Si on Ga's site with added H near the interface of Si3N4 on the polar faces of GaN, at a depth of 0.8 Å in GaN, measured from interface 1 between its Ga face (0001) and Si₃N₄ by HSE06 (remark: one site in one model; its depth differs with its charge; not checked against measurements) → energy change upon passivation, with atoms supplied by or released as H₂ molecules and the Fermi energy at the center of the GaN bandgap (negative when exothermic) -0.90 eV
an O vacancy with added H near the interface of monoclinic HfO2(001) on amorphous SiO2, 0.2 Å into the monoclinic HfO2 from interface 1 by r²SCAN (remark: one site in one model; the defect moves or rebonds away from this site; the passivant doesn't stay bonded at the defect; includes a wider rearrangement of the stack; its depth differs with its charge; not checked against measurements) → passivation reaction energy (negative if exothermic) exchanging atoms with H2 molecules (Fermi level at mid-gap of monoclinic HfO2) -0.45 eV
Al on Si's site with added H near the interface of nitrided SiO2 on 4H-SiC(11-20), 2.1 Å into the 4H-SiC from interface 1 by HSE06 (remark: one site in one model; its depth differs with its charge; not checked against measurements) → energy change on passivation with the atomic chemical potential set by H₂ molecules and the Fermi level at the center of the 4H-SiC bandgap (negative if energy is released) -0.73 eV
a Si vacancy with added H near the interface of Si4O5N2 on Si(001), 3.4 Å into the Si from interface 1 by HSE06 (remark: one site in one model; a nearby site is lower; a lower state of another sort isn't counted; a broken-symmetry spin state; not checked against measurements) → ΔE_rxn for passivation (ref. molecular H₂, EF at Si midgap, neg. = exothermic) -1.01 eV